First-principles data

crystal  symmetry  theory  result
VOs3B8  P6_3/mmc  DFT-PBEsol  phonon-limited resistivity along the most conductive direction at room temperature 4.85 μΩ·cm; resistivity anisotropy ρ_max/ρ_min 5.73; ρ_ph(77 K) from Ziman's resistivity formula 0.90 μΩ·cm; relative temperature coefficient of the electron-phonon resistivity, d(ln ρ)/dT, at room temperature 0.452 % per K; electron momentum relaxation time at room temperature (Drude model) 24.4 fs; plasma frequency (PBEsol) 4.31 eV
Mg2CdAs2 (112) surface  I4_1/acd  DFT-r2SCAN  E_vac − E_VBM 4.54 eV